{"compound": "adsorbed H₂ on RhAl(110) (mixed Al/Rh termination, H precoverage 13.8 nm⁻²)", "system": "slab area 1.01 × 10⁻¹⁴ cm² per cell", "method": "RPBE//rev-vdW-DF2", "remark": "the same calculation in rev-vdW-DF2 missed its lab check on clean surfaces; it may split as it lands; it binds differently on the clean surface", "ΔΔE_ads vs. clean surface (positive = weaker binding) [eV]": 0.31}
{"compound": "the gas-phase ligand exchange WH2Cp2 + Al(C2H5)3 → WH(C2H5)Cp2 + AlH(C2H5)2", "method": "ωB97X-D3(BJ)", "ΔS_rxn at 298 K and 1 bar [J/(mol K)]": -5.7, "zero-point energy correction to the reaction enthalpy [kJ/mol]": 1.3}